Calculated properties

Ru2BiPb3 [C2/m, no. 12] by DFT (PBEsol) (remark: doubtful: the cell and its end members may not have kept one structure) -> energy of mixing from RuBi2 and RuPb2 in the Pnnm structure 43.54 meV/atom